[r2SCAN+rVV10] lanthanum aluminum chromium selenide (La3AlCrSe7) in P1: density of states effective mass for electrons = 3.7 m_e, N_c at room temperature = 1.8e+20 per cm³, splitting between the lowest CB and the next like-spin CB = 0.01 eV, hole effective mass m_p* = 7.8 m_e, m_dh* = 7.0 m_e, effective density of states for holes at room temperature = 4.6e+20 per cm³
[r2SCAN+rVV10] rubidium dysprosium scandium telluride (Rb3DySc2Te6) in C2/m: density of states effective mass for electrons = 1.7 m_e, N_c at room temperature = 5.6e+19 per cm³, gap to the next-higher conduction band = 0.11 eV, hole effective mass m_p* = 0.48 m_e, m_dh* = 0.96 m_e, effective density of states for holes at room temperature = 2.3e+19 per cm³
[r2SCAN+rVV10] CsTbZnTeSe2 in Cmcm: density of states effective mass for electrons = 0.77 m_e, N_c at room temperature = 1.7e+19 per cm³, gap to the next-higher conduction band = 0.26 eV, hole effective mass m_p* = 0.48 m_e, m_dh* = 0.82 m_e, effective density of states for holes at room temperature = 1.9e+19 per cm³
[r2SCAN+rVV10] cesium strontium vanadium sulfide (CsSrVS4) in P21/m: density of states effective mass for electrons = 2.8 m_e, N_c at room temperature = 1.2e+20 per cm³, gap to the next-higher conduction band = 0.14 eV, hole effective mass m_p* = 1.4 m_e, m_dh* = 3.3 m_e, effective density of states for holes at room temperature = 1.5e+20 per cm³
[DFT-r2SCAN] yttrium copper indium sulfide (Y2CuInS4) in Cmcm: density of states effective mass for electrons = 0.91 m_e, N_c at room temperature = 2.2e+19 per cm³, gap to the next-higher conduction band = 0.00 eV, hole effective mass m_p* = 0.69 m_e, m_dh* = 0.73 m_e, effective density of states for holes at room temperature = 1.6e+19 per cm³
[r2SCAN+rVV10] C12H17NO3 in P-1: density of states effective mass for electrons = 5.1 m_e, N_c at room temperature = 2.9e+20 per cm³, gap to the next-higher conduction band = 0.17 eV, hole effective mass m_p* = 17 m_e, m_dh* = 12 m_e, effective density of states for holes at room temperature = 9.9e+20 per cm³
[DFT-r2SCAN] RbKCO3 in C2/c: density of states effective mass for electrons = 0.55 m_e, N_c at room temperature = 1e+19 per cm³, gap to the next-higher conduction band = 1.38 eV, hole effective mass m_p* = 7.1 m_e, m_dh* = 9.6 m_e, effective density of states for holes at room temperature = 7.5e+20 per cm³
[r2SCAN+rVV10] C8H5BrN2S in P-1: density of states effective mass for electrons = 5.4 m_e, N_c at room temperature = 3.1e+20 per cm³, gap to the next-higher conduction band = 0.01 eV, hole effective mass m_p* = 3.1 m_e, m_dh* = 4.3 m_e, effective density of states for holes at room temperature = 2.3e+20 per cm³
[r2SCAN+rVV10] Na2PaSb2Se6 in C2/m: density of states effective mass for electrons = 2.4 m_e, N_c at room temperature = 9.5e+19 per cm³, splitting between the lowest CB and the next like-spin CB = 0.19 eV, energy distance to the bottom of the conduction band of opposite spin = 0.01 eV, m_dh* = 20 m_e, effective density of states for holes at room temperature = 2.3e+21 per cm³
[r2SCAN+rVV10] HgNpGeI6 in P312: density of states effective mass for electrons = 11 m_e, N_c at room temperature = 9.5e+20 per cm³, splitting between the lowest CB and the next like-spin CB = 0.01 eV, hole effective mass m_p* = 1.5 m_e, m_dh* = 1.4 m_e, effective density of states for holes at room temperature = 4.1e+19 per cm³
[r2SCAN+rVV10] Cs2TcOBr5 in I4mm: density of states effective mass for electrons = 10 m_e, N_c at room temperature = 8.1e+20 per cm³, gap to the next-higher conduction band = 0.00 eV, hole effective mass m_p* = 2.8 m_e, m_dh* = 5.9 m_e, effective density of states for holes at room temperature = 3.6e+20 per cm³
[DFT-r2SCAN] CaPuGe2O7 in C2: density of states effective mass for electrons = 15 m_e, N_c at room temperature = 1.5e+21 per cm³, splitting between the lowest CB and the next like-spin CB = 0.32 eV, energy distance to the bottom of the conduction band of opposite spin = 0.94 eV, hole effective mass m_p* = 8.8 m_e, m_dh* = 5.2 m_e
[DFT-r2SCAN] AmS2O9 in P-1: density of states effective mass for electrons = 12 m_e, N_c at room temperature = 1.1e+21 per cm³, splitting between the lowest CB and the next like-spin CB = 0.02 eV, energy distance to the bottom of the conduction band of opposite spin = 0.84 eV, hole effective mass m_p* = 14 m_e, m_dh* = 9.9 m_e
[r2SCAN+rVV10] Na2Ga3Sb3 in Pnma: density of states effective mass for electrons = 0.29 m_e, N_c at room temperature = 3.9e+18 per cm³, gap to the next-higher conduction band = 0.00 eV, hole effective mass m_p* = 0.31 m_e, m_dh* = 0.34 m_e, effective density of states for holes at room temperature = 5e+18 per cm³
[DFT-r2SCAN] Ac3PaP2N8 in P-3m1: density of states effective mass for electrons = 17 m_e, N_c at room temperature = 1.7e+21 per cm³, gap to the next-higher conduction band = 0.35 eV, hole effective mass m_p* = 1.4 m_e, m_dh* = 2.7 m_e, effective density of states for holes at room temperature = 1.1e+20 per cm³
[r2SCAN+U] lead manganese uranium oxide (Pb2MnUO6) in C2/m: density of states effective mass for electrons = 13 m_e, N_c at room temperature = 1.1e+21 per cm³, splitting between the lowest CB and the next like-spin CB = 0.49 eV, energy distance to the bottom of the conduction band of opposite spin = 0.13 eV, hole effective mass m_p* = 2.2 m_e, m_dh* = 2.5 m_e